DFT results

Crystal  Symmetry  measured  Functional  Remark  E_f [eV atom⁻¹]
rhombohedral CdCaF₂I₂  R3̄m, No. 166  -  PBE  -  -1.8
kieserite-type MgH₂SeO₅  -  MgH2SeO5 (phase not stated): formation enthalpy = -1298.2 kJ/mol (powder, 298.15 K, solution calorimetry)  PBE  doubtful: it includes the strain energy of another functional's geometry  -1.3
orthorhombic Zr₂SnGeO₈  Pmm2, No. 25  -  PBE  doubtful: it includes the strain energy of another functional's geometry  -2.3
cubic MoCo  Pm3̄m, No. 221  -  PET-OMat-S (machine-learned potential)  -  0.3
orthorhombic Hf₂SrBaO₆  Amm2, No. 38  -  r²SCAN  doubtful: it includes the strain energy of another functional's geometry  -3.6
tetragonal Ga₂Au  P4/mmm, No. 123  -  PET-OMat-S (machine-learned potential)  -  -0.1
rhombohedral V₃Hf₂N₅  R3̄m, No. 166  -  RPBE  doubtful: it includes the strain energy of another functional's geometry  -1.2
L12 Pt₃Mn  -  -  LDA  doubtful: it includes the strain energy of another functional's geometry  -0.2
orthorhombic B₄N₃Sb  Imm2, No. 44  -  PBE+D3(BJ)  -  0.1
trigonal Mg₃SiSe  P3m1, No. 156  -  LAK  doubtful: it includes the strain energy of another functional's geometry  -0.3
YFeSi  P4/nmm  -  RPBE  doubtful: it includes the strain energy of another functional's geometry  -0.5
rhombohedral Nb₄Se₃  R3̄m, No. 166  -  SevenNet-l3i5 (machine-learned potential)  doubtful: it includes the strain energy of another functional's geometry  -0.4